Crystal	System	Theory	Remark	Result
clean monoclinic ZrO2(-111) surface	surface Zr atom (bonded to 6 O, and to F of the adsorbate; 1.6 Å below the adsorbate-free surface's top heavy atom; one of 2 alike) beside reacted ClF3 (split into ClF (on O and Zr) and 2 × F (on Zr)), surface coverage 0.75 nm⁻²	PBEsol ΔSCF on r²SCAN+rVV10 geometries	its lab check passed, but had no case like this; other products may be lower; less sure for a transition metal in a compound	zirconium 3d5/2 core-electron binding energy shift (ΔCEBE) from the same level in the substrate 0.05 eV
hydroxylated alpha-phase Al2O3 (0001) with 15.3 × 10¹⁴ bridging OH groups per cm²	Zr atom (bonded to 4 Cl, and to 3 O of the surface) of intact adsorbed ZrCl4, surface coverage 0.73 nm⁻²	r²SCAN ΔSCF on r²SCAN+rVV10 geometries	not checked against measurements; less sure for a transition metal in a compound	ΔBE(Zr 3d5/2) vs. gas-phase ZrCl4 (reference Zr bonded to 4 Cl) -2.86 eV; Zr 3d5/2 initial-state shift vs. Zr bound to 4 Cl in ZrCl4(g) -1.77 eV; screening contribution to the Zr 3d5/2 binding energy shift with respect to Zr bound to 4 Cl atoms in gaseous ZrCl4 -1.09 eV
dried amorphous SiO2 surface with strained, exposed Si and a free OH density of 1.4 nm⁻²	Zr atom (bonded to 4 Cl, and to O of the surface) of intact adsorbed ZrCl4, surface coverage 0.69 nm⁻²	r²SCAN ΔSCF on r²SCAN+rVV10 geometries	not checked against measurements; one small patch, and a learned potential made the glass; the surface is metastable, as it has a lower form; at best metastable, as a reacted form is lower; less sure for a transition metal in a compound	ΔBE(Zr 3d5/2) vs. gas-phase ZrCl4 (reference Zr bonded to 4 Cl) -1.05 eV; Zr 3d5/2 initial-state shift vs. Zr bound to 4 Cl in ZrCl4(g) -0.33 eV; screening contribution to the Zr 3d5/2 binding energy shift with respect to Zr bound to 4 Cl atoms in gaseous ZrCl4 -0.72 eV
monoclinic HfO2(-111) hydroxylated to 2.3 bridged and 2.3 terminal OH groups/nm²	Zr atom (bonded to 4 Cl, and to 2 O of the surface) of intact adsorbed ZrCl4, surface coverage 0.76 nm⁻²	PBEsol ΔSCF on r²SCAN+rVV10 geometries	not checked against measurements; at best metastable, as a reacted form is lower; a bond of the surface opens; less sure for a transition metal in a compound	ΔBE(Zr 3d5/2) vs. gas-phase ZrCl4 (reference Zr bonded to 4 Cl) -2.00 eV
am-InGaZnO4 with a surface OH concentration of 6.9 per nm²	Zr atom (in Cl2HOZr; bonded to O and 2 Cl, and to 2 O of the surface) of the adsorbed product of the step O-ZrCl3* + H2O → O-ZrCl2(OH)* + HCl (earlier: ZrCl4 binds at O-H and loses Cl as HCl), surface coverage 0.86 nm⁻²	PBEsol ΔSCF on r²SCAN+rVV10 geometries	not checked against measurements; one small patch, and a learned potential made the glass; the surface is metastable, as it has a lower form; the product may have lower forms; less sure for a transition metal in a compound	ΔBE(Zr 3d5/2) vs. gas-phase ZrCl4 (reference Zr bonded to 4 Cl) -3.05 eV
pristine TiN (100) facet	Zr atom (bonded to 3 N and 5 C, and to N of the surface) of intact adsorbed ZrCp(NMe2)3, surface coverage 0.86 nm⁻²	r²SCAN ΔSCF on r²SCAN+rVV10 geometries	not checked against measurements; less sure for a transition metal in a compound	core-level Zr 3d5/2 binding-energy shift (relative to Zr bonded to 3 N and 5 C in gaseous ZrCp(NMe2)3, after adding the adsorbate-free surface's work function) -1.90 eV; initial-state part of the Zr 3d5/2 shift (relative to Zr bonded to 3 N and 5 C in gaseous ZrCp(NMe2)3, after adding the adsorbate-free surface's work function) 1.24 eV; final-state (screening) part of the Zr 3d5/2 shift (relative to Zr bonded to 3 N and 5 C in gaseous ZrCp(NMe2)3, after adding the adsorbate-free surface's work function) -3.14 eV